Ti substituting for Ni at the (111) twin boundary in MnP-type NiSi, one solute atom per 1.14 nm² by r²SCAN (remark: not checked against measurements) -> segregation energy from a substitutional site in bulk NiSi (negative if bound) (most stable site) -1.51 eV
a-In–Ga–Zn–O with cation ratio In:Ga:Zn = 3:1:1, O atom (bonded to 3 In; 3.75 Å from the defect) at an O vacancy (charge 0; the missing O was bonded to 4 In; nearest metals In at 1.8 Å, In at 2.1 Å, In at 2.4 Å, In at 2.6 Å and In at 3.8 Å) by HSE06 on r2SCAN geometries (remark: such values missed their lab check; a learned potential made the glass) -> quadrupole coupling C_Q of ¹⁷O 5.64 MHz
fluorinated β-Ga2O3(010), with 11.6 F per nm², ligand transfer F* + SiHCl(CH3)2 → Cl* + SiHF(CH3)2, which hands Cl to a top Ga atom (originally bonded to 3 F and 2 O), 1.37 nm² cell by r2SCAN+rVV10 (remark: not checked against measurements; the surface is metastable, as it has a lower form) -> energy of the most strongly bound state found (relative to the separated reactants) -1.93 eV
formation of cyclo[CH(CH3)CH2N(CH3)2SiO]* and H* from cyclo[CH(CH3)CH2N(CH3)2SiHO]* on the Ni(111) facet by RPBE//rev-vdW-DF2 (remark: not checked against measurements) -> reaction energy (each species adsorbed separately) -0.35 eV